Computed values

- Ga$_{2}$O$_{3}$ in the amorphous state, O atom (neighbours Ga at 1.84 Å (which has 4 O), Ga at 1.91 Å (5 O), Ga at 1.96 Å (3 O); 3.28 Å from the defect) at an O vacancy (charge +1; the missing O was bonded to 3 Ga; nearest metals Ga at 1.7 Å, Ga at 2.5 Å, Ga at 2.6 Å, Ga at 3.6 Å and Ga at 3.6 Å): LAK on r²SCAN geometries (remark: not checked against measurements; a learned potential made the glass; this form is never the stable one in HSE06) isotropic ¹⁷O hyperfine coupling -78.8 MHz, principal ¹⁷O hyperfine value (smallest in size) -69.4 MHz, principal ¹⁷O hyperfine value (middle in size) -69.7 MHz, principal ¹⁷O hyperfine value (largest in size) -97.2 MHz
- amorphous In-Ga-Zn oxide (In:Ga:Zn = 3:2:1), O atom (neighbours Ga at 1.85 Å (which has 4 O), Ga at 1.90 Å (3 O), Zn at 1.91 Å (3 O); 2.63 Å from the defect) at an O vacancy holding one H (charge 0; as H on metal; the missing O was bonded to 1 Ga and 3 Zn; nearest metals Zn at 1.7 Å, Ga at 1.8 Å, Zn at 2.0 Å, In at 3.2 Å and Ga at 3.5 Å): r2SCAN meta-GGA (remark: not checked against measurements; a learned potential made the glass; this form is never the stable one in HSE06) isotropic ¹⁷O hyperfine coupling -41.6 MHz, principal ¹⁷O hyperfine value (smallest in size) -29.5 MHz, principal ¹⁷O hyperfine value (middle in size) -29.6 MHz, principal ¹⁷O hyperfine value (largest in size) -65.7 MHz
- InGaZnO$_{4}$ in the amorphous state, O atom (neighbours Ga at 1.84 Å (which has 3 O), Zn at 1.95 Å (4 O), Zn at 2.09 Å (4 O), In at 2.56 Å (6 O); 3.19 Å from the defect) at an O vacancy (charge +1; the missing O was bonded to 1 Ga and 2 Zn; nearest metals Ga at 1.7 Å, Zn at 2.1 Å, Zn at 2.4 Å, Ga at 3.2 Å and Ga at 3.4 Å): HSE06 on r²SCAN geometries (remark: not checked against measurements; a learned potential made the glass; it may ionize in a larger cell; this form is never the stable one in HSE06) isotropic ¹⁷O hyperfine coupling -55.0 MHz, principal ¹⁷O hyperfine value (smallest in size) -43.7 MHz, principal ¹⁷O hyperfine value (middle in size) -44.5 MHz, principal ¹⁷O hyperfine value (largest in size) -76.9 MHz
- amorphous Ga-Zn oxide (Ga:Zn = 1:5), O atom (neighbours Ga at 1.83 Å (which has 3 O), Zn at 1.99 Å (4 O), Zn at 2.06 Å (4 O), Zn at 2.11 Å (4 O); 3.25 Å from the defect) at an O vacancy (charge +1; the missing O was bonded to 1 Ga and 3 Zn; nearest metals Ga at 1.8 Å, Zn at 2.3 Å, Zn at 2.3 Å, Zn at 2.4 Å and Zn at 3.5 Å): r2SCAN meta-GGA (remark: not checked against measurements; a learned potential made the glass; this form is never the stable one in HSE06) isotropic ¹⁷O hyperfine coupling -28.4 MHz, principal ¹⁷O hyperfine value (smallest in size) -19.8 MHz, principal ¹⁷O hyperfine value (middle in size) -20.0 MHz, principal ¹⁷O hyperfine value (largest in size) -45.3 MHz
- In-Ga-Zn oxide (amorphous, 1:3:2 metal atomic ratio), O atom (neighbours Ga at 1.82 Å (which has 3 O), Zn at 2.01 Å (5 O), In at 2.18 Å (6 O), Zn at 2.47 Å (5 O); 2.62 Å from the defect) at an O vacancy holding two H (charge +1; as one H on metal and a hydroxyl; the missing O was bonded to 2 Ga and 2 Zn; nearest metals Zn at 1.7 Å, Ga at 1.9 Å, Ga at 2.3 Å, Zn at 2.5 Å and Ga at 3.4 Å): LAK on r²SCAN geometries (remark: not checked against measurements; a learned potential made the glass; it may ionize in a larger cell; this form is never the stable one in HSE06) isotropic ¹⁷O hyperfine coupling -61.0 MHz, principal ¹⁷O hyperfine value (smallest in size) -51.8 MHz, principal ¹⁷O hyperfine value (middle in size) -52.0 MHz, principal ¹⁷O hyperfine value (largest in size) -79.3 MHz
- amorphous In-Zn oxide (In:Zn = 2:1), O atom (neighbours Zn at 2.01 Å (which has 4 O), In at 2.09 Å (3 O), In at 2.19 Å (5 O), In at 2.40 Å (6 O); 4.26 Å from the defect) at an O vacancy (charge +1; the missing O was bonded to 1 In and 3 Zn; nearest metals Zn at 1.9 Å, Zn at 2.4 Å, In at 2.4 Å, Zn at 2.5 Å and In at 3.3 Å): r2SCAN meta-GGA (remark: not checked against measurements; a learned potential made the glass; this form is never the stable one in HSE06) isotropic ¹⁷O hyperfine coupling -34.8 MHz, principal ¹⁷O hyperfine value (smallest in size) -23.2 MHz, principal ¹⁷O hyperfine value (middle in size) -23.5 MHz, principal ¹⁷O hyperfine value (largest in size) -57.6 MHz
- amorphous Ga-Zn-O with Ga:Zn = 1:2, O atom (neighbours Ga at 1.85 Å (which has 4 O), Ga at 1.89 Å (5 O), Zn at 1.97 Å (4 O); H at 2.25 Å; 2.25 Å from the defect) at interstitial H (charge 0; as H on metal; nearest metals Zn at 1.8 Å, Zn at 2.3 Å, Zn at 2.4 Å, Ga at 2.7 Å and Ga at 2.8 Å): r2SCAN meta-GGA (remark: a learned potential made the glass; the structure isn't a minimum in HSE06; this form is never the stable one in HSE06) isotropic ¹⁷O hyperfine coupling -32.9 MHz, principal ¹⁷O hyperfine value (smallest in size) -17.6 MHz, principal ¹⁷O hyperfine value (middle in size) -17.9 MHz, principal ¹⁷O hyperfine value (largest in size) -63.1 MHz
- In-Ga-Zn oxide (amorphous, 5:1:6 metal atomic ratio), O atom (neighbours Zn at 1.92 Å (which has 4 O), Zn at 2.08 Å (5 O), Zn at 2.14 Å (5 O), In at 2.19 Å (6 O); 2.4 Å from the defect) at interstitial H (charge 0; as H on metal; nearest metals Zn at 1.8 Å, Zn at 1.8 Å, Zn at 1.8 Å, In at 2.9 Å and Zn at 3.3 Å): HSE06 on r²SCAN geometries (remark: a learned potential made the glass; the structure isn't a minimum in HSE06; this form is never the stable one in HSE06) isotropic ¹⁷O hyperfine coupling -22.2 MHz, principal ¹⁷O hyperfine value (smallest in size) 1.9 MHz, principal ¹⁷O hyperfine value (middle in size) 2.5 MHz, principal ¹⁷O hyperfine value (largest in size) -71.1 MHz
- amorphous In-Ga-Zn oxide (In:Ga:Zn = 1:4:1), O atom (neighbours Ga at 1.90 Å (which has 4 O), Ga at 1.91 Å (4 O), In at 2.25 Å (4 O), Zn at 2.48 Å (5 O); 3.08 Å from the defect) at an O vacancy (charge +1; the missing O was bonded to 1 In and 1 Ga; nearest metals Ga at 1.9 Å, In at 1.9 Å, Ga at 2.7 Å, Zn at 3.0 Å and Ga at 3.6 Å): HSE06 on r²SCAN geometries (remark: not checked against measurements; a learned potential made the glass; this form is never the stable one in HSE06) isotropic ¹⁷O hyperfine coupling -66.9 MHz, principal ¹⁷O hyperfine value (smallest in size) -53.4 MHz, principal ¹⁷O hyperfine value (middle in size) -53.8 MHz, principal ¹⁷O hyperfine value (largest in size) -93.4 MHz
- amorphous Ga-Zn-O with Ga:Zn = 1:1, O atom (neighbours Zn at 1.96 Å (which has 3 O), Zn at 2.03 Å (4 O), Zn at 2.05 Å (4 O), Zn at 2.22 Å (4 O); 4.25 Å from the defect) at an O vacancy holding one H (charge 0; as H on metal; the missing O was bonded to 1 Ga and 3 Zn; nearest metals Ga at 1.9 Å, Zn at 2.4 Å, Zn at 2.6 Å, Ga at 2.8 Å and Zn at 2.9 Å): r2SCAN meta-GGA (remark: not checked against measurements; a learned potential made the glass; this form is never the stable one in HSE06) isotropic ¹⁷O hyperfine coupling -42.2 MHz, principal ¹⁷O hyperfine value (smallest in size) -25.1 MHz, principal ¹⁷O hyperfine value (middle in size) -25.3 MHz, principal ¹⁷O hyperfine value (largest in size) -76.2 MHz
- amorphous In-Ga-O with In:Ga = 1:2, O atom (neighbours Ga at 1.84 Å (which has 5 O), Ga at 1.90 Å (4 O), In at 2.23 Å (3 O); 3.61 Å from the defect) at an O vacancy holding one H (charge 0; as H on metal; the missing O was bonded to 1 In and 3 Ga; nearest metals Ga at 2.1 Å, In at 2.1 Å, Ga at 2.3 Å, Ga at 2.4 Å and Ga at 3.3 Å): r2SCAN meta-GGA (remark: not checked against measurements; a learned potential made the glass; this form is never the stable one in HSE06) isotropic ¹⁷O hyperfine coupling -69.7 MHz, principal ¹⁷O hyperfine value (smallest in size) -61.4 MHz, principal ¹⁷O hyperfine value (middle in size) -61.5 MHz, principal ¹⁷O hyperfine value (largest in size) -86.2 MHz
- amorphous In-Zn-O with In:Zn = 1:3, O atom (neighbours Zn at 1.90 Å (which has 3 O), Zn at 1.95 Å (4 O), In at 2.08 Å (5 O); 2.34 Å from the defect) at interstitial H (charge 0; as H on metal; nearest metals Zn at 1.7 Å, Zn at 1.9 Å, In at 2.1 Å, In at 2.7 Å and Zn at 3.1 Å): LAK on r²SCAN geometries (remark: a learned potential made the glass; the structure isn't a minimum in HSE06; this form is never the stable one in HSE06) isotropic ¹⁷O hyperfine coupling -31.1 MHz, principal ¹⁷O hyperfine value (smallest in size) -13.7 MHz, principal ¹⁷O hyperfine value (middle in size) -14.1 MHz, principal ¹⁷O hyperfine value (largest in size) -65.4 MHz
- In-Ga-Zn oxide (amorphous, 3:1:2 metal atomic ratio), O atom (neighbours Ga at 1.84 Å (which has 4 O), In at 2.08 Å (5 O), In at 2.23 Å (6 O); 3.3 Å from the defect) at an O vacancy holding one H (charge 0; as H on metal; the missing O was bonded to 2 In, 1 Ga and 1 Zn; nearest metals Zn at 1.9 Å, Ga at 2.0 Å, In at 2.1 Å, In at 2.2 Å and Ga at 3.7 Å): HSE06 on r²SCAN geometries (remark: not checked against measurements; a learned potential made the glass; it may ionize in a larger cell; this form is never the stable one in HSE06) isotropic ¹⁷O hyperfine coupling -52.5 MHz, principal ¹⁷O hyperfine value (smallest in size) -46.2 MHz, principal ¹⁷O hyperfine value (middle in size) -46.4 MHz, principal ¹⁷O hyperfine value (largest in size) -64.8 MHz
- In-Ga-Zn oxide (amorphous, 1:2:1 metal atomic ratio), O atom (neighbours Ga at 1.84 Å (which has 4 O), Zn at 1.92 Å (4 O), In at 2.06 Å (5 O); 2.42 Å from the defect) at interstitial H (charge 0; as H on metal; nearest metals Zn at 1.8 Å, Ga at 2.5 Å, Ga at 2.9 Å, Ga at 3.0 Å and Ga at 3.1 Å): HSE06 on r²SCAN geometries (remark: a learned potential made the glass; this form is never the stable one in HSE06) isotropic ¹⁷O hyperfine coupling -36.6 MHz, principal ¹⁷O hyperfine value (smallest in size) -25.6 MHz, principal ¹⁷O hyperfine value (middle in size) -25.9 MHz, principal ¹⁷O hyperfine value (largest in size) -58.3 MHz
- amorphous Ga-Zn-O with Ga:Zn = 5:1, O atom (neighbours Ga at 1.84 Å (which has 4 O), Ga at 1.85 Å (3 O), Zn at 2.08 Å (4 O); 2.9 Å from the defect) at an O vacancy (charge +1; the missing O was bonded to 2 Ga and 1 Zn; nearest metals Ga at 1.9 Å, Ga at 2.0 Å, Zn at 2.5 Å, Ga at 3.0 Å and Ga at 3.2 Å): LAK on r²SCAN geometries (remark: not checked against measurements; a learned potential made the glass; this form is never the stable one in HSE06) isotropic ¹⁷O hyperfine coupling -84.0 MHz, principal ¹⁷O hyperfine value (smallest in size) -64.0 MHz, principal ¹⁷O hyperfine value (middle in size) -65.0 MHz, principal ¹⁷O hyperfine value (largest in size) -121 MHz